With r2SCAN+rVV10, we obtain for (V, N)-codoped ZrO2 in the antipolar Pbca structure (3.12% cation and 1.56% anion substitution, respectively) (fully relaxed, single Zr31VO63N SQS) an effective coordination number of V of 3.4, a mean bond length of V of 1.847 Å, an effective coordination number of Zr of 6.8, a mean bond length of Zr of 2.148 Å, an effective coordination number of O of 3.4 and a mean bond length of O of 2.144 Å.